Calculated properties

| Compound | Space group | Theory | Result |
|---|---|---|---|
| perovskite MgKF<sub>3</sub> | Pm-3m | GW (G0W0 from r2SCAN) | calculated band gap 12.53 eV |
| diamond-cubic Ge | Fd-3m | HSE | calculated E<sub>g</sub> (direct) 0.88 eV |